Calculated properties

HSE06 hybrid DFT gives O-vacancy defect near the interface between HfSiO4 and Si(001) (1.2 Å deep in amorphous HfSiO4, measured from interface 2, the lower (001) face of Si, at a site with 1 Hf and 1 Si nearest neighbours) (remark: one site in one model) a net spin moment (charge state 0) of 0.00 μB and a shortest distance across the vacancy, Si-Hf (charge state 0) of 3.11 Å.

HSE06-D3(BJ) on r²SCAN+rVV10 geometries predicts that a PtSSe/HfS2 van der Waals bilayer sliding from AbC AcB to AbC BaC stacking, upper PtSSe layer with Se facing HfS2, S facing vacuum and Pt in between (sites labeled bottom to top, uppercase for anions and lowercase for cations, strained to the same lattice parameter) (remark: not checked against measurements) has a change in the electrostatic potential step (vacuum above minus below) of -82.7 mV and a switchable 2D polarization (half the magnitude of the change in the vertical dipole per area) of 0.366 pC/m.

rev-vdW-DF2 gives the band of the antisymmetric N-H stretch of hydrogen-bonded NH2 bonded to Si (one mode per cell) at the reacting site after the step N-H* + Hf(NMe2)4 → N-Hf(NMe2)3* + HNMe2 on amorphous Si3N4 at surface coverages of 4.3 nm⁻² for NH2 and 4.3 nm⁻² for NH (cell area 1.2 nm²) (remark: not checked against measurements; one small patch, and a learned potential made the glass; the product may have lower forms) an infrared intensity (per cell, field normal to the surface) of 0.8 km/mol.

ωB97X-D3(BJ) gives the insertion reaction NbCl5 + SiHCl → Nb(SiHCl2)Cl4 in the gas phase (remark: an atom bridges the metal and another atom in the product) a Hirshfeld charge on the Nb in the product of 0.60 e and a Hirshfeld charge on the Si in the product of 0.19 e.

r²SCAN+rVV10//rev-vdW-DF2 gives the decomposition of surface-bound CH3CH2OH to surface-bound CH2CH2OH and H on Ru(0001) with 9.8 coadsorbed O atoms per nm² (surface cell area 1.02 nm²) (remark: the same calculation in rev-vdW-DF2 missed its lab check on clean surfaces' barriers; any barrier to entering the layer is left out) an energy of the transition state relative to the gas-phase reactant of -0.47 eV.

harmonic transition-state theory on RPBE//rev-vdW-DF2 gives the Langmuir–Hinshelwood step MoO2I2* + Al* → MoO2I* + AlI* on the (110) surface of Mo precovered with 14.3 Al per nm² (surface cell area 1.12 nm²) (remark: it may split as it lands; only an estimate, as no saddle converged; may be too fast, as any rise to the separated fragments isn't counted) a log10 of the forward rate constant in s⁻¹ (200 °C, per site at unit coverages) of 7.2, a log10 of the forward rate constant in s⁻¹ (300 °C, per site at unit coverages) of 8.1 and a log10 of the forward rate constant in s⁻¹ (400 °C, per site at unit coverages) of 8.7.

G0W0@ωB97X-D3(BJ)//ωB97X-D3(BJ) predicts that gaseous MoO2ClBr (name: bromochlorodioxomolybdenum) (remark: not checked against measurements) has a binding energy of occupied level 7 (counted from the highest, with levels of like energy grouped) of 14.4 eV, a binding energy of occupied level 8 (counted from the highest, with levels of like energy grouped) of 14.9 eV, a binding energy of occupied level 9 (counted from the highest, with levels of like energy grouped) of 15.0 eV, a binding energy of occupied level 10 (counted from the highest, with levels of like energy grouped) of 15.4 eV, a binding energy of occupied level 11 (counted from the highest, with levels of like energy grouped) of 15.7 eV and a binding energy of occupied level 12 (counted from the highest, with levels of like energy grouped) of 24.8 eV.

r2SCAN meta-GGA gives cuprous iodide (space group F-43m) ((111)[1-10] shear loading, all other σij = 0) a strain normal to the plane (at 1.4% shear strain) of 0.0 %, a strain normal to the plane (at 3.5% shear strain) of 0.0 %, a strain normal to the plane (at 7% shear strain) of 0.0 %, a strain normal to the plane (at 10.5% shear strain) of -0.1 %, a strain normal to the plane (at 14% shear strain) of -0.1 % and a strain normal to the plane (at 17.5% shear strain) of -0.2 %.

r2SCAN meta-GGA predicts that interstitial oxygen near the interface between amorphous Al2O3 and the underlying amorphous SiO2 (on the a-Al2O3 side, 0.9 Å from interface 2, bonds to Al: 4 at charge +2, 4 at charge -2) (remark: one site in one model; a metastable level in HSE06; the glass itself may hold the carrier; the defect moves or rebonds away from this site; a charge may be bound only by the small cell; the same calculation in HSE06 missed its lab check) has a transition level above valence band of amorphous Al2O3 (0/-1) of 0.54 eV and a transition level above valence band of amorphous Al2O3 (-1/-2) of 0.52 eV.

PBEsol + Boltzmann transport predicts that LuAlSi (space group Cmcm) (remark: the same calculation in r2SCAN missed its lab check) has a phonon-limited resistivity at 373 K (along a) of 14.7 μΩ cm, a phonon-limited resistivity at 373 K (along b) of 34.1 μΩ cm, a phonon-limited resistivity at 373 K (along c) of 18.9 μΩ cm and a phonon-limited resistivity at 373 K (averaged over directions) of 20.0 μΩ cm.

transition-state theory on r²SCAN+rVV10 with RPBE's prefactor predicts that a single Sb adatom on Fe(100) (remark: this method missed its lab check on barriers; the prefactor is assumed, and may be tenfold off) has a rate per path of exchange with a surface atom (25 °C) of 3.2e-12 s⁻¹, a rate per path of exchange with a surface atom (100 °C) of 2.2e-07 s⁻¹, a rate per path of exchange with a surface atom (250 °C) of 0.069 s⁻¹ and a rate per path of exchange with a surface atom (400 °C) of 78 s⁻¹.

r²SCAN with semicore states predicts that an O atom (bonded to 1 In, 1 Ga and 2 Zn at 1.88 to 2.22 Å) in amorphous InGaZnO_x (In/Ga/Zn molar ratio 3/1/1) (quenched sample no. 6, free of defects) (remark: such values missed their lab check; a learned potential made the glass) has a quadrupole coupling C_Q of ¹⁷O of 2.95 MHz.

harmonic transition-state theory on optB88-vdW//rev-vdW-DF2 gives the reaction Rh(EtCp)(cod)* + O* → Rh(cyclo[C(CHCH3)CHCHCHCH])(cod)* + OH* on Rh(111) precovered with 7.6 O per nm² (1.57 nm² cell, cod: 1,5-cyclooctadiene) (remark: the same calculation in rev-vdW-DF2 missed its lab check on clean surfaces' barriers; includes a transfer of charge that depends on the cell, and is probably overstated; the layer has a lower arrangement that the search missed; the search may have missed a lower arrangement of the layer; a lower minimum lies just before the saddle; may be too fast, as any rise to the separated fragments isn't counted) a log10 of the forward rate constant in s⁻¹ (200 °C, per site at unit coverages) of 6.1, a log10 of the forward rate constant in s⁻¹ (300 °C, per site at unit coverages) of 7.2 and a log10 of the forward rate constant in s⁻¹ (400 °C, per site at unit coverages) of 8.1.

HSE06 hybrid DFT predicts that a defect pair of Hf-site Ba and Hf-site W in baddeleyite-type hafnium dioxide (charge -2, spin 1, about C1 symmetry, nucleus: Hf with 7 O at 1.93 to 2.48 Å, 3.53 Å from the atom with the most spin) (remark: hardly checked against measurements for such a metal; the isotropic part lacks core polarization) has an isotropic ¹⁷⁷Hf hyperfine coupling a of 5.90 MHz and an axial ¹⁷⁷Hf hyperfine coupling b (A∥ = a + 2b) of 0.45 MHz.

RPBE//rev-vdW-DF2 gives PF2 adsorbed on the Co/Si-terminated CoSi2(110) surface (remark: the same calculation in rev-vdW-DF2 missed its lab check) a formation energy (against HF(g), PH3(g) and H2(g)) of -0.90 eV.

HSE06 on r²SCAN geometries gives Fe on Ga's site at the threading edge (a-type) dislocation in GaN (space group P63mc) (Burgers vector 1/3⟨11-20⟩, line along [0001], glide plane (1-100), core structure: 8 ring, one defect per 10.4 Å of line) (remark: not checked against measurements) a most stable charge state (at the core, Fermi level at mid-gap) of 0.00 e, a most stable charge state (in the bulk, Fermi level at mid-gap) of 0.00 e, a transition level above the bulk valence band (+1/0, at the core) of 0.92 eV, a transition level above the bulk valence band (0/-1, at the core) of 1.95 eV and a transition level above the bulk valence band (0/-1, in the bulk) of 2.73 eV.

r²SCAN on r²SCAN+rVV10 geometries predicts that a surface O atom (bonded to Mo of the adsorbate; 3.0 Å above the adsorbate-free surface's top heavy atom) beside reacted MoF6 (split into F5MoO (with O from the slab, on In) and F (on In)) on bixbyite-phase In2O3 (111) surface after fluorination (3.4 × 10¹⁴ bridging F atoms/cm²) (at a coverage of 0.56/nm²) (remark: other products may be lower; less sure, as electrons probably drifted into a level that the hole pulls down) has a Bader charge of O (with the core hole, counting its charge) of -0.46 e.

DD-PBE0 on HSE06 geometries gives Ti on Ga's site in zinc-blende GaAs (space group F-43m) (charge 0, spin 1/2, about D2d symmetry, nucleus: Ga with 4 As at 2.45 to 2.46 Å, 4.04 Å from the atom with the most spin, mean of 8 alike) a net spin on the atom (in its Voronoi cell) of 0.008 electrons.

DFT (PBEsol) predicts that C at an interstitial site in zinc-blende aluminum arsenide (space group F-43m) (in the lowest-energy configuration along its migration path) (remark: a rival form or path lies close; not checked against measurements) has a relaxation volume (charge -2, Fermi level at the valence band top) of 0.5 Å³ and a relaxation volume (charge -2, Fermi level at the conduction band bottom) of 8.0 Å³.

rev-vdW-DF2 predicts that N-terminated ε-TaN(10-11) with one Ta atom 3.3 Å below the surface replaced by Sc (remark: this method missed its lab check on pure metals) has a substitution energy (Sc taken from solid Sc, Ta returned to solid Ta) of -0.46 eV.

transition-state theory on PBEsol gives a single Cl adatom on the clean (0001) surface of α-quartz SiO2, reconstructed into siloxane bridges (remark: the same calculation in r2SCAN+rVV10 missed its lab check on barriers; the prefactor is assumed, and may be tenfold off; only a scale, as the barrier is under 3 kT) a rate per path of hopping in the easiest direction (250 °C) of 7.8e+11 s⁻¹ and a rate per path of hopping in the easiest direction (400 °C) of 1.8e+12 s⁻¹.

r²SCAN+rVV10 predicts that the (11-20) face of 4H-SiC, initially bare, after uptake of 14.9 F per square nanometre (1.07 nm² surface cell) (remark: a rebuilt layer, which a real surface needn't reach) has a mean Bader charge before the modification (surface Si bonded to 1 F of the added atoms) of 2.79 e, a mean Bader charge after the modification (surface Si bonded to 1 F of the added atoms) of 3.05 e, a mean length of the intact back bonds to C before the modification (surface Si bonded to 1 F of the added atoms) of 1.827 Å and a mean length of the intact back bonds to C after the modification (surface Si bonded to 1 F of the added atoms) of 1.865 Å.

HSE06 on r²SCAN geometries predicts that a Zn atom (bonded to 4 O; 3.70 Å from the defect) at interstitial H (charge -1; as H on metal; nearest metals In at 1.8 Å, Zn at 1.9 Å, Ga at 2.3 Å, In at 2.6 Å and In at 3.5 Å) in amorphous InGaZnO_x (In/Ga/Zn molar ratio 2/3/1) (remark: such values missed their lab check; a learned potential made the glass; usually not the lowest form at this charge; includes a lasting rearrangement of the glass) has a quadrupole coupling C_Q of ⁶⁷Zn of -14.5 MHz.

RPBE predicts that NbAl3 (space group I4/mmm) (D022 structure, under a constant hydrostatic pressure of 8 GPa, in tension along [001], other stresses relaxed, stress and strain counted from the hydrostatic state) has a true tensile stress (at 15% tensile strain) of 30.9 GPa and a true tensile stress (at 17.5% tensile strain) of 33.3 GPa.